Simulation summary

| Formula | Symmetry | System | Method | Unit-cell parameter a [Å] | Average nearest-neighbor distance at the 4-coordinate dopant site [Å] | ΔV<sub>atom</sub>/V<sub>atom</sub> [%] |
|---|---|---|---|---|---|---|
| cubic ordered ZnSe<sub>0.25</sub>Te<sub>0.75</sub> | #215 | arsenic dopant on a selenium site, 1/4 substitution | r²SCAN | 5.996 | 2.410 | -0.406 |